## SiH₄ on TaSi₂(10-12) with Si termination and an F precoverage of 15.7 per nm², 1.53 nm² cell
optB88-vdW//rev-vdW-DF2 results
remark: the same calculation in rev-vdW-DF2 missed its lab check on clean surfaces; the surface itself rearranges; the layer rearranges into a lower form than its reference; an adsorbed state may be short-lived; it may split as it lands; the layer has a lower arrangement that the search missed; the search may have missed a lower arrangement of the layer; may include a further rebuilding of the surface
adsorption energy (negative if bound): -0.35 eV

## reaction Si3H8* → SiH3SiH2* + SiH3* on Si-terminated CoSi2(111) precovered with 2.7 Me-amd per nm², 1.49 nm² cell, Me-amd: N,N'-dimethylacetamidinate
optB88-vdW//rev-vdW-DF2 results
remark: the same calculation in rev-vdW-DF2 missed its lab check on clean surfaces' barriers; the layer rearranges into a higher form than its reference, and a lower one may exist; the layer has a lower arrangement that the search missed; the barrier may be too high, as the path starts above the reactants' lowest state
reverse activation barrier from the separately adsorbed products: 2.62 eV

## wet-etch step in which aqueous OH⁻ breaks the Si-Ge bond of the SiGe cluster model SiH₂(GeH₃)-GeH₃, 6 further explicit waters, etchant at 1 mol/L, associative path
r2SCAN-D4/SMD//B3LYP-D4 results
remark: this method missed its lab check
Gibbs energy of the product complex relative to the separated reactants (25 °C): -52.8 kJ/mol

## an extra F atom in amorphous Ir45Ta55, in one cell, at the most stable site, with nearby atoms Ta 2.12, Ta 2.13, Ta 2.15, Ta 2.67 Å away, without zero-point energy
r2SCAN results
remark: not checked against measurements; a learned potential made the glass
solution energy at the most stable site (per atom, from F2 gas): -3.06 eV

## GaP, complex formed by P-site Te and H at an interstitial site, charge +1, spin 1/2, about Cs symmetry, nucleus: P with 4 Ga at 2.36 Å, 2.36 Å from the atom with the most spin
PBEsol on HSE06 geometries results
remark: this charge is never the stable one
net spin on the atom (in its Voronoi cell): 0.040 electrons

## pristine W(110), O atom (bonded to S) of intact adsorbed MeSO3H, coverage 0.88 per nm²
r2SCAN on r2SCAN+rVV10 geometries results
remark: at best metastable, as a reacted form is lower
Bader charge of O (ground state): -1.29 e

## amorphous mixed oxide of indium, gallium and zinc in the atomic proportions 1:4:1, O atom (bonded to 1 In, 1 Ga and 1 Zn; 3.51 Å from the defect) at an O vacancy holding one H (charge -1; as H on metal; the missing O was bonded to 1 In and 2 Ga; nearest metals In at 1.8 Å, Ga at 1.8 Å, Ga at 2.4 Å, Ga at 3.2 Å and Ga at 3.3 Å)
HSE06 on r2SCAN geometries results
remark: such values missed their lab check; a learned potential made the glass; metals trap two of the electrons, and in HSE06 such forms are almost never as stable as charge +1
quadrupole coupling C_Q of ¹⁷O: -4.04 MHz

## one Ne atom on free-standing pristine monolayer InSe
transition-state theory on rev-vdW-DF2 on r2SCAN+rVV10 geometries results
remark: not checked against measurements; rough, by a factor of ten or more; no tunnelling
log10 of the rate of crossing the barrier through the sheet in s⁻¹ (per opening, from the gas at 1 bar, 25 °C): -34.0
log10 of the rate of crossing the barrier through the sheet in s⁻¹ (per opening, from the gas at 1 bar, 400 °C): -11.6

## amorphous mixed oxide of indium, gallium and zinc in the atomic proportions 2:3:1, O atom (bonded to 2 In and 1 Ga at 1.91 to 2.05 Å), defect-free, quenched sample 4
r2SCAN with semicore states results
remark: such values missed their lab check; a learned potential made the glass
quadrupole coupling C_Q of ¹⁷O: 5.57 MHz

## B- and P-doped silica glass with B:P:Si = 3:2:14 (simulated as Si₂₈B₆P₄O₇₅), reaction B-O + HBr → B-Br + H-O of one molecule with one B-O bond, at one 1.38 Å bond picked as typical, with the attacked B bonded to 3 O, and the leaving O to 1 B and 1 P at an angle of 142° to the bond
r2SCAN+rVV10 results
remark: the glass is a bond-switching model
zero-point correction to the energy of the molecule beside the bond before it reacts (relative to the free gas and the empty glass): 0.04 eV
zero-point correction to the reaction energy (from the free gas and the empty glass): 0.14 eV

## OH/H-terminated AlN(10-10) (one OH on each surface Al, one H on each surface N), band of the bend of OH bonded to Al (mixed with the Al-O stretch of OH bonded to Al; the higher in wavenumber of 2 such; one mode per cell) at the reacting site after the step O-H* + MoO2Cl2 → O-MoO2Cl* + HCl, 0.9 nm² cell
PBEsol results
remark: not checked against measurements; the product may have lower forms
infrared intensity (per cell, field normal to the surface): 2.3 km/mol

## the reaction SiHCl3* → SiHCl2* + Cl* on Si-terminated NiSi2(111) precovered with 5.2 CH2CHCH2 per nm², 1.15 nm² cell
optB88-vdW//rev-vdW-DF2 results
remark: the same calculation in rev-vdW-DF2 missed its lab check on clean surfaces' barriers; the layer has a lower arrangement that the search missed; the surface itself rearranges; the search may have missed a lower arrangement of the layer; the barrier may be too low, as DFT didn't follow the whole path
energy of the transition state relative to the gas-phase reactant: 1.51 eV

## Si(100)-(2×1):Br with one Br per dimer Si atom, one impact of a neutral 5 eV Cl atom, incident along the normal, aimed at a point 0.1 Å from the highest Si atom, on a line that passes 0.77 Å from Br 2.1 Å above the top and 0.10 Å from Si at the top, slab at 0 K, depths below the host's highest atom, negative above it
r2SCAN molecular dynamics results
remark: one trajectory, not a mean
gain in potential energy (at 1.3 fs): -0.29 eV
gain in potential energy (at 13 fs): -0.35 eV
gain in potential energy (at 24.7 fs): -0.32 eV
gain in potential energy (at 36.7 fs): 0.91 eV
gain in potential energy (at 45.6 fs): 2.95 eV
gain in potential energy (at 57.5 fs): 1.08 eV

## an N vacancy near the interface of SiO2 on Si3N4 (model 2), 6.3 Å into the amorphous Si3N4 from interface 2, at a site bonded to 3 Si
HSE06 results
remark: one site in one model; its rebonding leaves an atom further out short of a bond
net spin moment (charge state +3): 0.00 μB
shortest distance across the vacancy, Si-Si (charge state +3): 2.98 Å

## short-circuited asymmetric capacitor of tetragonal PbTiO₃ (001) (P4mm) on SrRuO₃(001) with SrO termination, topped by Ag(001), 17 cation planes thick, ending in TiO2, cubic perovskite SrRuO3 and fcc Ag strained to fit the film, abrupt single-domain model, polarized away from the top interface, reached by spontaneous reversal from the opposite polarity, at the interface that the polarization points toward
r2SCAN+rVV10 results
remark: not checked against measurements; the top electrode is strained by up to 5.0%; the film reconstructed here
areal density of contacts from the film's Ti to the electrode's O: 6.6 per nm²
shortest length of contacts from the film's Ti to the electrode's O: 1.80 Å
mean length of contacts from the film's Ti to the electrode's O: 1.80 Å
areal density of contacts from the film's O to the electrode's Sr: 26.6 per nm²
shortest length of contacts from the film's O to the electrode's Sr: 2.98 Å
mean length of contacts from the film's O to the electrode's Sr: 2.98 Å

## IrAl (Pm-3m, no. 221), vacancy-mediated Pd diffusion, on Al's site, paired with a vacancy of Al
RPBE on r2SCAN geometries results
remark: not checked against measurements; activation energies built on it missed their lab check
migration barrier (in all three dimensions): 2.96 eV
top of the highest hop in which the guest moves (above the lowest guest-vacancy pair): 2.96 eV

## aminated monoclinic HfO₂(001) with 3.8 bridging NH₂ and 3.8 bridging OH per nm², band of the Mo-N stretch of NH bonded to two Hf and Mo (mixed with the skeletal bend at Hf bonded to N and five O; one mode per cell) at the reacting site after the step N-H* + MoO2Cl2 → N-MoO2Cl* + HCl, 1.1 nm² cell
rev-vdW-DF2 results
remark: such values missed their lab check in r2SCAN+rVV10; the product may have lower forms
harmonic wavenumber: 644 cm-1

## the aqueous equilibrium [Ce(H3SiO4)2(H2O)6]⁺ ⇌ [Ce(H3SiO4)2(OH)(H2O)4] + H2O + H⁺, ligand, in any protonation state: silicate
ωB97M-V/SMD//B3LYP-D4 with 12 explicit outer waters results
remark: this method missed its lab check; the method's mean absolute error on like measurements is 1.6 log units
pKa at 25 °C: 12.2
standard Gibbs energy of reaction at 25 °C: 69.4 kJ/mol

## α-Al₂O₃ (R-3c, no. 167), complex formed by Al-site La and Al-site La, charge -1, spin 1/2, about C1 symmetry
PBEsol on HSE06 geometries results
net spin on all the Al atoms: 0.17 electrons
net spin on all the La atoms: 0.44 electrons
net spin on all the O atoms: 0.39 electrons

## cubic Y₂O₃, complex formed by O-site N and H at an interstitial site, charge -1, spin 1/2, about C1 symmetry, nucleus: O with 4 Y at 2.22 to 2.29 Å, 2.25 Å from the atom with the most spin
r2SCAN on HSE06 geometries results
remark: this charge is never the stable one
quadrupole coupling eQVzz/h of ¹⁷O: -1.00 MHz
net spin on the atom (in its Voronoi cell): 0.060 electrons

## RuAl (Pm-3m, no. 221), random substitution of aluminum by phosphorus, 6.1 per 100 lattice sites, or 12% of the Al sites
PBEsol results
typical distance from P to the nearest P: 3.81 Å
typical distance from P to the nearest Al: 2.95 Å
typical distance from P to the nearest Ru: 2.42 Å
typical distance from Al to the nearest Al: 2.90 Å
typical distance from Al to the nearest Ru: 2.54 Å
typical distance from Ru to the nearest Ru: 2.87 Å

## amorphous HfO₂/amorphous SiO₂ heterostructure, O atom (bonded to 1 Si at 1.64 Å and 2 Hf at 2.26 to 2.33 Å; 2.6 Å from the defect's centre; 1.0 Å into the amorphous HfO2 from the interface) at interstitial H (charge -1; 1.5 Å into the amorphous SiO2 from the interface) in a stack
r2SCAN ΔSCF on HSE06 geometries results
remark: atoms' shifts narrowly missed their lab check; one small model of the interface
core-level O 1s binding-energy shift (relative to the mean line inside the amorphous HfO2 without the defect): 0.15 eV

## gaseous AlCl(OSiMe3), name: chloro(trimethylsiloxo)aluminium
binary-encounter-Bethe (BEB) theory on G0W0 levels//ωB97X-D3(BJ) results
remark: not checked against measurements
total electron-impact ionization cross section at 10 eV: 0.163 Å²
total electron-impact ionization cross section at 12 eV: 0.719 Å²
total electron-impact ionization cross section at 15 eV: 3.01 Å²
total electron-impact ionization cross section at 20 eV: 8.12 Å²
total electron-impact ionization cross section at 30 eV: 14.9 Å²
total electron-impact ionization cross section at 50 eV: 20.0 Å²

## amorphous In-Zn oxide (In:Zn = 1:1), In atom (bonded to 5 O at 2.06 to 2.26 Å), defect-free, quenched sample 6
r2SCAN with semicore states results
remark: such values missed their lab check, which had only other elements; a learned potential made the glass
quadrupole coupling C_Q of ¹¹⁵In: 371 MHz